Computed values

Q: What does HSE06-D3(BJ)//r2SCAN+rVV10 give for the etch step H2O2(g) → H2O (near the surface, with no covalent bond to it) + O (on its neighbour Si and the site's own Si), with the surface's Si-Si (the named bond) parted (the first reaction of H2O2 near the Si-Si back bond of (*Si)3SiF) on Si(111) with every top Si atom bearing a single H (surface unit cell of 1.15 nm²) (remark: r2SCAN+rVV10 missed its lab check on barriers; another bond may react more easily)?
A: The E(TS) − E(adsorbed state) is 1.01 eV, the transition-state energy relative to the separated reactants is 0.77 eV, the transition-state energy relative to the final state, E_TS − E_FS is 5.51 eV and the maximum energy climb along the reaction path, from any state to a later one is 1.01 eV.

Q: What does rev-vdW-DF2//r2SCAN+rVV10 give for the reaction [C2H3O2]* + Mo(NtBu)2(NMe2)2 → NMe2* + [C2H3O2]Mo(NtBu)2(NMe2) (Mo(NtBu)2(NMe2)2 = bis(tert-butylimido)bis(dimethylamido)molybdenum) at a full inhibitor layer of acetic acid (bound by AcOH + NH2* → C2H3O2* + NH3; 4.3 per nm²) on a-Si3N4 with 4.3 NH2/nm² and 4.3 NH/nm² (1.16 nm² surface unit cell) (remark: not checked against measurements; an unconfirmed saddle; crowded by its periodic images; its edge-sharing tetrahedra may be unusually reactive; one patch of a glass that a learned potential made; other bonds change too; the slab has a lower form)?
A: The surface reaction barrier starting from the adsorbed state is 2.36 eV.

Task: estimate the ωB97M-V//r2SCAN+rVV10 result for the reaction O-Zr(NMe2)3* → O-Zr(NMe2)(NMeCH2)* + HNMe2 (hydrogen transfer between ligands; following O-H* + Zr(NMe2)4 → O-Zr(NMe2)3* + HNMe2; the grafted Zr is bonded to one O and one OH of the surface) on hydroxylated (101) surface of α-cristobalite SiO2, 4.9 OH nm⁻², all single silanols (surface cell area 1.63 nm²) (remark: not checked against measurements; a lower path may exist).
Answer: reaction barrier 1.49 eV

Task: estimate the r2SCAN+rVV10 result for the etch step (*Ge)2(*GeH)GeH + CF2(g) → (*Ge)(*GeH)GeH-CF2-*Ge (CF2 inserting into the Ge-Ge back bond) on H-terminated Ge(100)-(2×1) (one H per dimer atom) (1.28 nm² supercell) (remark: this method missed its lab check on barriers).
Answer: E_act (adsorbed reactants → TS) 0.40 eV, transition-state energy relative to the separated reactants 0.18 eV, back-reaction barrier 1.70 eV and ΔE‡_overall (maximum of E_j − E_i with state j after state i) 0.40 eV

Task: estimate the RPBE//r2SCAN+rVV10 result for the reaction Cl* + H* → HCl(g) (recombinative desorption) at two neighbouring atoms of a step's edge (Si-Cl and Ge-H) on otherwise H-covered Si(001)-2×1 with unrebonded SB steps (4.73 nm² cell) (remark: r2SCAN+rVV10 missed its lab check on barriers; a spin crossing wasn't calculated; a state with two lone dangling bonds may have a lower, spin-polarized form; its electronic state is in doubt; no saddle was found).
Answer: reaction barrier 2.23 eV

Task: estimate the r2SCAN+rVV10 result for the ligand transfer F* + AlCl2(CH3) → Cl* + AlFCl(CH3), which hands Cl to a top Hf atom (originally bonded to 5 F and 1 O) on amorphous HfO2 (6.7 F nm⁻²) (surface unit cell of 1.19 nm²) (remark: this method missed its lab check on barriers; a higher saddle may lie on the way; one patch of a glass that a learned potential made; the surface is metastable, as it has a lower form).
Answer: E(TS) − E(adsorbed state) 0.51 eV, transition-state energy relative to the separated reactants -1.72 eV, backward barrier from the adsorbed product state 0.38 eV and E_a,overall (largest rise from any state to a later one, incl. desorption) 2.23 eV

Task: estimate the r2SCAN+rVV10 result for the reaction O-H* + MoO2Cl2 → O-MoO2Cl* + HCl (first ligand exchange) on 4H-SiC(0001), with one OH on each top Si atom (surface cell area 0.98 nm²) (remark: this method missed its lab check on barriers; a higher saddle may lie on the way; on the hexagonally stacked one of this polytype's two terraces).
Answer: barrier height referenced to the adsorbed state 0.70 eV, transition-state energy relative to the separated reactants 0.25 eV, backward barrier from the adsorbed products 0.91 eV and E_a,overall incl. desorption (largest energy increase from any state to a later one) 0.70 eV

Task: estimate the HSE06-D3(BJ)//r2SCAN+rVV10 result for the reaction C4H12NOSi* + H2O → C4H13NOSi + OH* at a full inhibitor layer of bis(dimethylamino)dimethylsilane (bound by SiMe2(NMe2)2 + H* → SiC4H12N* + C2H7N; 1.8 per nm²) on a-Al2O3 (7.2 OH/nm²) (1.11 nm² surface unit cell) (remark: r2SCAN+rVV10 missed its lab check on layers' densities and losses; one patch of a glass that a learned potential made; the slab has a lower form).
Answer: surface reaction barrier starting from the adsorbed state 1.20 eV, transition-state energy relative to the separated reactants 0.47 eV, reaction energy from the separated reactants to the adsorbed products 0.42 eV, reaction energy including product desorption, relative to the separated reactants 1.11 eV and byproduct desorption energy, E_des 0.69 eV